An O atom (bonded to 2 In, 1 Ga and 1 Zn; to 1 In, 1 Ga and 1 Zn without the defect; 3.97 Å from the defect) at an O vacancy (charge 0; the missing O was bonded to 2 In and 2 Zn; nearest metals In at 2.1 Å, In at 2.1 Å, Zn at 2.5 Å, Zn at 2.6 Å and Ga at 3.7 Å) in reduced-density amorphous InGaZnO4 (ρ = 5.24 g cm⁻³) was studied in HSE06 on r2SCAN geometries (remark: such values missed their lab check; a learned potential made the glass; includes a lasting rearrangement of the glass), where its C_Q (e²qQ/h) of ¹⁷O equals 2.26 MHz. the reaction Nb(N(CH3)2)* → Nb(CH3NCH2)* + H* on Si-terminated NbSi2(10-12) was studied in optB88-vdW//rev-vdW-DF2 (remark: the same calculation in rev-vdW-DF2 missed its lab check; the barrier may be too low, as DFT didn't follow the whole path), where its activation barrier relative to the adsorbed reactant equals 1.06 eV. Within transition-state theory on rev-vdW-DF2//r2SCAN+rVV10, MoCl5 adsorbed on OH-covered wurtzite CoO(0001) (5.7 bridging OH/nm²) as a model for the native oxide on Co (supercell area of 1.40 nm²) (remark: not checked against measurements; includes a rearrangement of the surface; this method nearly closes the oxide's gap) is found to have an Arrhenius activation energy of molecular desorption at 250 °C of 3.95 eV, a 150 °C rate constant for desorption as the intact molecule, as log10(k/s⁻¹) of -29.6, a 250 °C rate constant for desorption as the intact molecule, as log10(k/s⁻¹) of -20.5, a 350 °C rate constant for desorption as the intact molecule, as log10(k/s⁻¹) of -14.4 and a 450 °C rate constant for desorption as the intact molecule, as log10(k/s⁻¹) of -10.1. Within HSE06 ΔSCF on r2SCAN+rVV10 geometries, a surface Ta atom (bonded to 6 O; 2.8 Å below the surface's top heavy atom; one of 3 alike) of amorphous Ta2O5 with 4.7 OH per nm² (remark: its lab check passed, but had no case like this; one small patch, and a learned potential made the glass; the surface is metastable, as it has a lower form; less sure for a transition metal in a compound) is found to have a Ta 4f7/2 BE shift from the substrate signal of -0.22 eV.